Simulation summary

WMoS8 [P1]; r2SCAN+D4; G: 15 GPa; modulus of elasticity in tension: 38 GPa
CaNiScO4 [P2_1/c]; r2SCAN+U; V/N: 11.3 Å3/atom
V3Cu2 [Fmmm]; r2SCAN meta-GGA; V/N: 12.5 Å3/atom
Ca3N2 [P6_3/mmc]; DD-RSH-CAM; calculated lowest direct band-to-band transition energy minus band gap in DD-RSH-CAM: 0.77 eV
Co2O(PO4) [P4_122]; r2SCAN meta-GGA; G: 76 GPa; modulus of elasticity in tension: 198 GPa
VWCu2 [F-43m]; r2SCAN meta-GGA; V/N: 13.4 Å3/atom
Y3N [P-3m1]; r2SCAN meta-GGA; V/N: 23.6 Å3/atom
Re(NH3)2O(OH)2·2H2O [C2]; HSE06+D3; ΔHf: -0.83 eV per atom